Simulation summary

pristine MgO(100), surface Mg atom (bonded to 5 O, and to Cl of the adsorbate; level with the adsorbate-free surface's top heavy atom; one of 4 alike) beside intact adsorbed HfCl4, 0.71 nm⁻² coverage by PBEsol ΔSCF on r2SCAN+rVV10 geometries (remark: its lab check passed, but had no case like this; its calibration, in a metal, may not carry over; a bond of the surface opens) → core-level Mg 2p3/2 binding energy (from the vacuum level of the adsorbate-free surface, calibrated to one measured line) 53.86 eV